DFT results

gas-phase dissociation Co(allyl)(CO) → Co(allyl) + CO by r2SCAN-D4//ωB97X-D3(BJ) (remark: not checked against measurements) → bond dissociation energy D_0 2.47 eV
process ClO2F(g) + e⁻ → ClO2(g) + F⁺(g) + 2e⁻ by CCSD(T)//ωB97X-D3(BJ) (remark: not checked against measurements) → thermochemical onset at 0 K 19.43 eV
LaPd2Al2 in P4/nmm, r2SCAN structure by GGA-PBEsol → ρ₀λ product along a (constant mean free path approximation) 9.78 ×10⁻¹⁶ Ω m², ρλ along the c axis at constant λ 32.6 ×10⁻¹⁶ Ω m², ratio λ/⟨σ⟩ of mean free path to direction-averaged conductivity (constant λ) 12.8 ×10⁻¹⁶ Ω m²
single hafnium adatom on suspended monolayer MoTe2 (1H polytype) without defects, adsorbed state, 63-atom supercell of the sheet by r2SCAN+rVV10 → absolute HOMO level on the vacuum scale, atom side -4.06 eV, energy of the lowest unoccupied state referenced to the atom-side vacuum level -3.73 eV
HfO2:Ti (Pca2₁, Ti on 3.12% of cation sites), σ = 0, single SQS configuration, Hf31TiO64 by r²SCAN (remark: not checked against measurements) → tr(ε_∞)/3 4.77
SiH3(NMe2) adsorbed on bare InP(110), molecularly adsorbed at 0.68 per nm² by HSE06-D3//r2SCAN+rVV10 (remark: the same calculation in r2SCAN+rVV10 missed its lab check) → adsorption energy, negative when adsorption is favourable -1.22 eV
antipolar Hf0.5Zr0.5O2 (orthorhombic, Pbca, No. 61) with site occupancies of 12.5% Nb (cation) and 6.25% N (anion), σ = 0, single SQS configuration, Hf14Zr14Nb4O60N4 by HSE06 on r2SCAN+rVV10 geometries (remark: not checked against measurements) → calculated energy gap (counting any defect levels) 3.71 eV
otherwise H-covered 4H-SiC(0001) with bilayer steps, reaction GeH4(g) → GeH3* + H* (dissociative adsorption; GeH3 goes to the C atom and H to the Si atom) at an atom of a step's edge and a top atom bonded to it (bare C and bare Si), 2.62 nm² cell by r2SCAN+rVV10 → ZPE correction to the activation barrier, relative to the adsorbed state -0.01 eV, difference in zero-point energy between the transition state and the separated reactants 0.04 eV, ZPE shift of the initial-state adsorption energy (before reaction) 0.05 eV, ZPE(product) − ZPE(separated reactants) 0.11 eV
the aqueous equilibrium [Fe(C6H4O2)(H2O)4]⁺ + C6H4O2²⁻ ⇌ [Fe(C6H4O2)2(H2O)2]⁻ + 2 H2O, ligand, in any protonation state: catecholate by ωB97M-V/SMD//B3LYP-D4 with no outer waters (remark: this method missed its lab check; the method's mean absolute error on like measurements is 8.1 log units; a ligand is largely a radical, so the oxidation state is only formal) → common logarithm of the equilibrium binding constant at 25 °C 27.6, standard Gibbs free energy of reaction at 25 °C -157.3 kJ mol⁻¹
subsurface interstitial S under the Mo(110) surface, 1.8 S atoms/nm², most stable site 2.15 to 4.3 Å deep by RPBE on rescaled rev-vdW-DF2 geometries (remark: the same calculation in rev-vdW-DF2 missed its lab check on pure metals; metastable, as a structure with a displaced host atom lies over 1 eV lower) → S absorption energy relative to H2S(g) − H2(g) (negative if exothermic) 4.48 eV, energy relative to the S adatom 7.08 eV
gas-phase reaction [Sr(NH2)2]2 → 2 Sr(NH2)2 by ωB97M-V//PBE0-D3(BJ) (remark: not checked against measurements) → Δ_dissH(298 K) 285.5 kJ mol⁻¹, ΔG_r at 298 K and 1 bar 233 kJ mol⁻¹, ΔG_r at 500 K and 1 bar 196 kJ mol⁻¹, ΔG_r at 700 K and 1 bar 160 kJ mol⁻¹
Al adatom on Al-terminated D019 Al3Y(10-11), ideal surface with the energetically preferred termination by r²SCAN (remark: this method missed its lab check on pure metals' adatoms; this ideal face wouldn't be stable in equilibrium) → E_m (∥ [010]) 0.85 eV, migration energy perpendicular to [010] 0.85 eV